The reaction O-[C3H9Si]* + MoO2Cl2 → O-MoOCl2(O[C3H9Si])* at a full inhibitor layer of (dimethylamino)trimethylsilane (bound by SiMe3(NMe2) + H* → SiC3H9* + C2H7N; 2.5 per nm²), less one molecule per cell, on OH-terminated α-cristobalite SiO₂(101) (single silanols, 4.9 OH/nm²) (surface cell area 1.63 nm²) was studied in rev-vdW-DF2//r²SCAN+rVV10 (remark: not checked against measurements), where its saddle-point energy relative to the isolated reactants equals 1.60 eV, its reaction barrier from the adsorbed state equals 2.19 eV and its E(adsorbed products) − E(separated reactants) equals -0.38 eV. The reaction [C2H3O2]* + WF6 → F* + [C2H3O2]WF5 at a full inhibitor layer of acetic acid (bound by AcOH + NH2* → C2H3O2* + NH3; 4.3 per nm²), less one molecule per cell, on amorphous Si₃N₄ with 4.3 NH₂ and 4.3 NH per 100 Å² of surface (surface cell area 1.16 nm²) was studied in HSE06-D3(BJ)//r²SCAN+rVV10 (remark: not checked against measurements; a higher saddle may lie on the way; an unconfirmed saddle; its edge-sharing tetrahedra may be unusually reactive; one patch of a glass that a learned potential made; the slab has a lower form), where its saddle-point energy relative to the isolated reactants equals 1.02 eV and its reaction barrier from the adsorbed state equals 1.72 eV. Within rev-vdW-DF2 on r²SCAN+rVV10 geometries, the reaction Al-O + H2O → Al-OH + H-O of one molecule with one Al-O bond in amorphous HfAl2O5 (at one 1.71 Å bond picked for a low transition state, with the attacked Al bonded to 4 O, and the leaving O to 2 Al and 1 Hf at angles of 123° and 128° to the bond) (remark: barely checked against measurements; a learned potential made the glass; other bonds change too; probably about 0.2 eV too low, to judge by coupled cluster on molecules; the search is unsure in glasses with a metal; the attacked bond doesn't fully break) is found to have a TS energy (relative to the isolated molecule and bare glass) of 0.22 eV and an activation barrier ΔE‡ referenced to the molecule's most stable precursor state at the bond of 0.53 eV. The reaction Ru(EtCp)(dmpd) → C14H19Ru* + H* (by C-H scission; Ru(EtCp)(dmpd) = (2,4-dimethylpentadienyl)(ethylcyclopentadienyl)ruthenium) on W (110), bare (surface cell area 1.13 nm²) was studied in rev-vdW-DF2//r²SCAN+rVV10 (remark: r2SCAN+rVV10 missed its lab check on barriers; from a constrained structure, not a true saddle), where its saddle-point energy relative to the isolated reactants equals -1.69 eV. Within r²SCAN+rVV10, the reaction [C4H9S]* + TaCl5 → Cl* + [C4H9S]TaCl4 at a full inhibitor layer of butanethiol (bound by BuSH → C4H9S* + ½ H2; 6.1 per nm²), less one molecule per cell, on bare Cu(111) (1.48 nm² cell) (remark: not checked against measurements; from a constrained structure, not a true saddle; the top may be a constrained point on the way into the layer) is found to have a saddle-point energy relative to the isolated reactants of 0.19 eV. Within r²SCAN+rVV10, the reaction HfCl4 → HfCl3* + Cl* at a full inhibitor layer of pyridine (bound by pyridine → C5H4N* + ½ H2; 4.5 per nm²) on bare TiN(100) (1.78 nm² cell) (remark: not checked against measurements; other bonds change too; the inhibitors move aside, over an unknown barrier; the top may be a constrained point on the way into the layer) is found to have a saddle-point energy relative to the isolated reactants of 1.04 eV and a transition-state energy difference between the inhibited and uninhibited surfaces (inhibited − uninhibited, each at its best site) of 3.09 eV. The reaction Si-H + NH3 → Si-NH2 + H2 of one molecule with one Si-H bond in hydrogenated amorphous silicon carbonitride (SiCN:H) with 39% H (modelled as Si36N22C28H54) (mean over 3 typical bonds) was studied in PBE0-D3(BJ) on r²SCAN+rVV10 geometries (remark: barely checked against measurements; the glass is a bond-switching model; probably about 0.2 eV too low, to judge by coupled cluster on molecules; at some sites it includes a lasting rearrangement of the glass), where its TS energy (relative to the isolated molecule and bare glass) equals 1.70 eV. Within rev-vdW-DF2//r²SCAN+rVV10, the reaction Mo(CO)6 → Mo(CO)5* + CO* at a full inhibitor layer of trimethoxy(phenyl)silane (bound by SiPh(OMe)3 → SiC9H13O3* + ½ H2; 1.3 per nm²), less one molecule per cell, on Mo (110), bare (surface cell area 1.54 nm²) (remark: not checked against measurements; from a constrained structure, not a true saddle) is found to have a saddle-point energy relative to the isolated reactants of -4.90 eV and a transition-state energy difference between the inhibited and uninhibited surfaces (inhibited − uninhibited, each at its best site) of -0.28 eV. The reaction Ru(tmm)(CO)3 → Ru(tmm)(CO)2* + CO (Ru(tmm)(CO)3 = tricarbonyl(trimethylenemethane)ruthenium) at a full inhibitor layer of aniline (bound by aniline + OH* → C6H6N* + H2O; 4.2 per nm²), less one molecule per cell, on amorphous HfO₂ surface with an OH density of 6.7 nm⁻² (surface cell area 1.19 nm²) was studied in ωB97M-V//r²SCAN+rVV10 (remark: not checked against measurements; from a constrained structure, not a true saddle; one patch of a glass that a learned potential made), where its saddle-point energy relative to the isolated reactants equals 1.46 eV, its reaction barrier from the adsorbed state equals 2.15 eV and its transition-state energy difference between the inhibited and uninhibited surfaces (inhibited − uninhibited, each at its best site) equals 0.75 eV. The reaction Ru(tmm)(CO)3 → C7H5O3Ru* + H* (by C-H scission; Ru(tmm)(CO)3 = tricarbonyl(trimethylenemethane)ruthenium) at a full inhibitor layer of hexanethiol (bound by HexSH → C6H13S* + ½ H2; 5.7 per nm²), less one molecule per cell, on Ru (0001), bare (surface cell area 1.57 nm²) was studied in optB88-vdW//r²SCAN+rVV10 (remark: not checked against measurements), where its saddle-point energy relative to the isolated reactants equals 0.85 eV, its reaction barrier from the adsorbed state equals 1.64 eV, its transition-state energy difference between the inhibited and uninhibited surfaces (inhibited − uninhibited, each at its best site) equals 3.58 eV and its E(adsorbed products) − E(separated reactants) equals 0.32 eV. Within optB88-vdW//r²SCAN+rVV10, the reaction O-H* + AlMe3 → O-AlMe2* + CH4 (AlMe3 = trimethylaluminium) at a full inhibitor layer of acetic acid (bound by AcOH + OH* → C2H3O2* + H2O; 5.4 per nm²) on amorphous Al2O3 with 7.2 OH per nm² (1.11 nm² cell) (remark: not checked against measurements; from a constrained structure, not a true saddle; one patch of a glass that a learned potential made; the reference layer relaxed to a lower form; the slab has a lower form) is found to have a saddle-point energy relative to the isolated reactants of -0.02 eV, a reaction barrier from the adsorbed state of 1.28 eV and a transition-state energy difference between the inhibited and uninhibited surfaces (inhibited − uninhibited, each at its best site) of 1.46 eV.